[r2SCAN+rVV10] NaPrTe2 (Fd-3m), (2 1 0) surface, terminated by Pr0.5Te0.5 (out of NaPrTe2), with NaPr0.5Te1.5 (out of NaPrTe2) and NaPrTe2 beneath, from the bulk band edges (remark: 4f levels left out): VBM depth below vacuum = 4.36 eV
[r2SCAN] Cs2PtH6 (Fm-3m), (110) surface, ending in 2 H over Cs2PtH2: surface relaxation Δz of the outer H atoms (relative to the slab center, outward positive) = -0.12 Å
[r2SCAN] ZnMoO4 (P2/c), neutral Mo vacancy, Mo-rich: net moment change = 0.0 Bohr magnetons
[r2SCAN+rVV10 with HSE06 band edges] CuGeInSe4 (I-4), substitutional N on the Se site: emission linewidth at 300 K for electron capture by the 0 charge state = 0.24 eV
[HSE06] As4BeCdSn2 (I-42m), (1 1 0) surface, terminated by a half-occupied layer of As, with BeCdAs2 beneath, from the bulk band edges: CBM depth below vacuum = 4.58 eV
[r2SCAN with HSE06 band edges] Cu3OPSe3 (Cm), substitutional As on the Se site, 2a site at x = 1.0, y = 0, z = 0.36, growth conditions giving the lowest defect formation energy: E_f(q = 0, EF = E_VBM) = 1.12 eV, E_f(q = -1, EF = E_VBM) = 1.18 eV
[r2SCAN+rVV10 with HSE06 band edges] CdMgTe4Zn2 (I-42m), substitutional Li on the Zn site, under the most favorable growth conditions for the defect: midgap formation energy = 0.00 eV
[r2SCAN] B6BaLi3NaO12 (R-3), (0001) surface, Ba-terminated, with 3 O beneath, from the bulk band edges: CBM depth below vacuum = -1.00 eV
[r2SCAN+rVV10 with HSE06 band edges] AgIn5Se8 (P-42m), Ag vacancy, in the growth that favours it most (remark: further charges may be stable): midgap formation energy = 0.78 eV
[r2SCAN+rVV10 with HSE06 band edges] Bi3Ca5F (I4/mcm), missing Ca atom, Wyckoff 16l, (x, y, z) = (0.15, 0.65, 0.14), allowed chemical potentials minimizing the defect's ΔHf (remark: further charges may be stable): midgap formation energy = 0.60 eV
[r2SCAN] LaO8P2Sc (P-3m1), (10-12) surface, O-terminated, with PO3 beneath, from the bulk band edges: CBM depth below vacuum = 3.10 eV
[r2SCAN] Gd2S3-type O3Y2 (Pnma), (1 0 0) surface, O-terminated, with 2 O beneath: surface relaxation Δz of the outer O atoms (relative to the slab center, outward positive) = -0.30 Å